Computed values

| Compound | Case | Functional | Remark | Result |
|---|---|---|---|---|
| sapphire (Al<sub>2</sub>O<sub>3</sub>) | substitutional lithium on the aluminum site (Li<sub>Al</sub>), net spin 2 μB at charge +2 and 1 μB at charge +1 | HISS | such values missed their lab check | effective phonon frequency ħΩ for charge state +2 in the +2/+1 configuration coordinate diagram 60 meV; structural relaxation energy of the q = +1 state from the atomic positions of the q = +2 state 1.74 eV; S (q = +1, from the q = +2 geometry) 24; effective phonon frequency ħΩ for charge state +1 in the +2/+1 configuration coordinate diagram 67 meV; free-to-bound emission linewidth at 0 K (electron capture in charge state +2) 0.85 eV |
| HF<sub>2</sub>⁻-induced splitting of In(OH)<sub>2</sub>(H<sub>2</sub>O)-AsH<sub>2</sub> (InAs model cluster) at its In–As bond under aqueous conditions | 3 further explicit waters, etchant at 1 mol/L, a path on which the metal first binds the new group | r2SCAN-D4/SMD//B3LYP-D4 | this method missed its lab check; includes the metal's uptake of water; the metal may hold too few waters | G<sub>rel</sub> of the 1st intermediate (intact bond, new metal-bound group other than H2O, T = 25 °C, referenced to separated reactants) -39.9 kJ mol⁻¹; G(TS3, In-F forming) − G(separated reactants) at 25 °C 36.7 kJ mol⁻¹ |